Computed values

We ran r²SCAN+rVV10 on Ta (110) (Im-3m) on top of MgB<sub>7</sub> (010) (Imma) and found that its shortest distance across is 2.40 Å and its interface dipole is 1.55 eV. When MgS0.375Se0.0625Te0.5625/Zn0.0625Cd0.9375Se0.75Te0.25 on GaSb(001) is calculated with HSE06 with spin–orbit coupling, the electron barrier from the first layer into the second is -1.332 eV, the hole barrier from the first layer into the second is -0.358 eV, the calculated first layer's gap is 2.870 eV and the calculated second layer's gap is 1.180 eV. When the interface between TiAl and 6H-SiC (0001) is calculated with r²SCAN with HSE06 band edges (remark: this method failed its lab check), the electron barrier is 0.65 eV and the hole barrier is 2.26 eV. We ran r²SCAN+rVV10 with dielectric-dependent hybrid r²SCAN band edges on AgAlS<sub>2</sub> (101) (I-42d)/ZnGeP<sub>2</sub> (101) (I-42d), lattice match 3 (remark: this method missed its lab check) and found that its valence offset (film less substrate) is -0.95 eV and its conduction offset (film less substrate) is 0.97 eV. When P4/nmm LaOF(001) on monolayer MoS2 is calculated with r²SCAN+rVV10 (remark: this method missed its lab check), the static permittivity of the film's bulk crystal along the normal is 10.7 and the electronic permittivity of the film's bulk crystal along the normal is 3.15. We ran r²SCAN+rVV10 with HSE06 band edges on ScAlO<sub>3</sub> (001) (Pnma)/SrMg<sub>2</sub>N<sub>2</sub> (10-11) (P-3m1) and found that its valence offset (film less substrate) is -3.29 eV and its conduction offset (film less substrate) is 0.30 eV. When a largely disordered Zr<sub>3</sub>Mo/amorphous ZrO<sub>2</sub> stack, with 7 interfacial O atoms per nm² is calculated with r²SCAN with HSE06 band edges (remark: a learned potential made the glass; doubtful), the hole barrier is 4.303 eV. We ran r²SCAN+rVV10 on CrB<sub>4</sub> (001) (Pnnm) on top of BP (110) (F-43m) (remark: this method failed a lab check: work of separation) and found that its work of separation is 3.78 J/m².